Simulation summary

We ran r2SCAN meta-GGA on trigonal MoNb2Ti6 in No. 164 and found that its states at the Fermi level is 1.27 per eV per atom.
When claudetite (As2O3) in P21/c is calculated with r2SCAN with spin–orbit coupling, the valence spin splitting is 0.00 meV, the valence spin splitting coefficient α is 0.00 eV Å, the conduction spin splitting is 0.00 meV and the conduction spin splitting coefficient α is 0.00 eV Å.
When cubic Be13Pr in No. 226 is calculated with r2SCAN meta-GGA, the unscreened plasma energy of free electrons is 4.14 eV, the lowest plasmon is 16.64 eV, the sunlight absorbed by an opaque piece is 46 %, the daylight through a 10 nm film is 30 % and the mean interband ε2 from 800 to 2500 nm is 20.
When orthorhombic Sn5Ca in No. 65 is calculated with r2SCAN meta-GGA, the width of hyperbolic range is 0.00 eV and the mean interband ε2 from 800 to 2500 nm is 74.
When K2CeW3O12 in R-3m is calculated with r2SCAN meta-GGA, the distance to the next valence band is 0.03 eV.
We ran r2SCAN+rVV10 on Tl4IBr3 in Cmmm and found that its electrons per atom (filled shells, Tl 6s) is 2.0, its band centre from the valence band top (filled shells, Tl 6s) is -4.10 eV, its electrons per atom (filled shells, Tl 6p) is 0.8, its electrons per atom (filled shells, I 5p) is 5.2, its band centre from the valence band top (filled shells, I 5p) is -1.76 eV and its electrons per atom (filled shells, Br 4p) is 5.4.
When tetragonal FeMnMg14O16 in No. 123 is calculated with r2SCAN+U, the volume is 9.5 Å³ per atom.
When maricite sodium nickel orthophosphate is calculated with r2SCAN+U, the largest spin moment within a sphere is 1.72 μB, the mean spin splitting in the top 1 eV of filled states is 0.018 eV, the mean spin splitting in the bottom 1 eV of empty states is 0.003 eV and the best other order less best altermagnet is 1.2 meV per magnetic atom.
We ran r2SCAN meta-GGA on tetragonal InRh2Si in No. 123 and found that its formation energy is -0.66 eV per atom.
When orthorhombic AlAu3Mg2La3 in No. 38 is calculated with r2SCAN meta-GGA, the nearest neighbours (Au–Al) is 2.70 Å, the nearest neighbours (Mg–Au) is 2.82 Å and the nearest neighbours (La–Au) is 3.13 Å.
We ran r2SCAN meta-GGA on monoclinic NiY2Ge2 in No. 12 and found that its plasma frequency is 2.70 eV, its rms Fermi velocity is 3.34 ×10⁵ m/s, its resistivity times mean free path is 25.2 ×10⁻¹⁶ Ω m², its lowest plasma frequency is 2.44 eV, its highest plasma frequency is 2.91 eV and its resistivity times mean free path along best axis is 23.3 ×10⁻¹⁶ Ω m².
When C3H5N9O3 in P21 is calculated with HSE06 hybrid DFT, the calculated least direct gap is 4.77 eV and the calculated band gap with spin-orbit coupling is 4.77 eV.
When BaCu2GeSe4 in I222 is calculated with r2SCAN+rVV10, the quadrupole coupling size (Cu) is 42.5 MHz, the highest NQR line (Cu) is 21.3 MHz, the field gradient Vzz (Ge) is 0.27 ×10²¹ V/m², the field gradient's asymmetry (Ge) is 0.49, the quadrupole coupling size (Ge) is 1.26 MHz and the highest NQR line (Ge) is 0.206 MHz.
We ran r2SCAN meta-GGA on triclinic Nb2Li8O9 in No. 2 and found that its electron mass (along a) is 0.68 m_e, its electron mass (at 13° from the normal to the ab plane) is 3.9 m_e and its electron mass (at 13° from the normal to the ac plane) is 35 m_e.
When orthorhombic AuMgO2 in No. 65 is calculated with r2SCAN meta-GGA, the resistivity times mean free path along worst axis is 236 ×10⁻¹⁶ Ω m².
When YMg4Ru in Cmmm is calculated with r2SCAN meta-GGA, the mean Bader basin volume (Y) is 17.2 Å³, the mean Bader basin volume (Mg) is 16.6 Å³ and the mean Bader basin volume (Ru) is 45.7 Å³.
We ran r2SCAN meta-GGA on NaCd6F12 in R-3 and found that its unscreened plasma energy of free electrons is 2.49 eV, its least unscreened plasma energy over polarisations is 2.42 eV, its lowest plasmon is 1.73 eV, its width of clear window above plasmon is 5.26 eV, its sunlight absorbed by an opaque piece is 62 % and its daylight through a 10 nm film is 98 %.
When rhombohedral HfScAs2 in No. 166 is calculated with r2SCAN meta-GGA, the shear modulus is 69.8 GPa, the Young's modulus is 173 GPa, the Poisson ratio is 0.24, the density is 7.75 g/cm³, the hydrostatic bulk modulus is 111 GPa and the universal anisotropy index is 0.81.
When orthorhombic OsTm2B6 in No. 55 is calculated with r2SCAN meta-GGA, the electrons per atom (filled shells, Tm 5d) is 2.1, the band centre from the Fermi level (filled shells, Tm 5d) is -4.43 eV, the electrons per atom (filled shells, Os 5d) is 6.7, the band centre from the Fermi level (filled shells, Os 5d) is -3.80 eV, the electrons per atom (filled shells, B 2p) is 2.5 and the band centre from the Fermi level (filled shells, B 2p) is -4.80 eV.
We ran r2SCAN meta-GGA on Na3Mn2US6 in C2/m and found that its mean Bader basin volume (Na) is 9.1 Å³, its mean Bader basin volume (Mn) is 11.7 Å³, its mean Bader basin volume (U) is 18.0 Å³ and its mean Bader basin volume (S) is 29.5 Å³.
We ran r2SCAN+rVV10 on monoclinic ThK2S3 in No. 12 and found that its electron mass (at 11° from [101]) is 0.80 m_e, its electron mass (along b) is 0.89 m_e and its electron mass (at 9° from [10−1]) is 1.3 m_e.
When orthorhombic RhGaCuO4 in No. 74 is calculated with r2SCAN+U, the mean spins with what they induce (Cu) is 1 μB.
We ran r2SCAN+U on monoclinic Pu2F5 in No. 15 and found that its mean Bader charge (Pu) is 2.04 e and its mean Bader charge (F) is -0.81 e.
When TmPaSe4 in C2/m is calculated with r2SCAN+rVV10, the hole density of states mass is 0.84 m_e, the effective density of valence states at 300 K is 1.9e+19 per cm³ and the distance to the next valence band is 0.70 eV.
When monoclinic InCaF5 in No. 15 is calculated with HSE06 hybrid DFT, the calculated least direct gap is 7.39 eV and the calculated band gap with spin-orbit coupling is 7.37 eV.
When cubic MgLiNaGe in No. 216 is calculated with r2SCAN shifted to the HSE06 gap, the refractive index at long wavelengths is 3.82, the electronic permittivity is 14.6, the refractive index at 589 nm is 5.27, the onset of direct absorption at 1 per μm is 1.12 eV, the calculated onset above band gap is 0.84 eV and the onset of direct absorption at 10 per μm is 1.81 eV.
We ran r2SCAN meta-GGA on monoclinic Ni6Zr2Si in No. 12 and found that its resistivity times mean free path along worst axis is 17.5 ×10⁻¹⁶ Ω m².
When monoclinic C13H11N3O3 in No. 7 is calculated with r2SCAN+rVV10, the electron effective mass is 2.40 electron masses.
We ran r2SCAN meta-GGA on rhombohedral ZnAuCu2Sc4 in No. 166 and found that its mean Bader charge (Sc) is 1.53 e, its mean Bader charge (Cu) is -1.33 e, its mean Bader charge (Au) is -2.10 e and its mean Bader charge (Zn) is -1.36 e.
When cubic SnPtPdY in No. 216 is calculated with r2SCAN meta-GGA, the states at the Fermi level per eV per atom of its element (Y 4d) is 0.47, the states at the Fermi level per eV per atom of its element (Pd 4d) is 0.29, the states at the Fermi level per eV per atom of its element (Pt 5d) is 0.28, the states at the Fermi level per eV per atom of its element (Sn 5s) is 0.044 and the states at the Fermi level per eV per atom of its element (Sn 5p) is 0.48.
When monoclinic AuLa4Te2Se in No. 10 is calculated with r2SCAN+rVV10, the elastic constant (C11) is 96.1 GPa, the elastic constant (C12) is 38.2 GPa, the elastic constant (C13) is 48.4 GPa, the elastic constant (C22) is 98.6 GPa, the elastic constant (C23) is 51.5 GPa and the elastic constant (C33) is 86.9 GPa.
When SrBi2O6 in P-31m is calculated with r2SCAN meta-GGA, the distance to the next valence band is 0.08 eV.